DFT results

| Crystal | Symmetry | Functional | Magnetic moment [Bohr magnetons per atom] |
|---|---|---|---|
| FeAlBO4 | Pnma | r²SCAN+U | 0.0 |